Calculated properties

| Crystal | Symmetry | Theory | Theoretical minimum direct band gap [eV] |
|---|---|---|---|
| SnPb4SeTe4 | C2/m | HSE | 0.806 |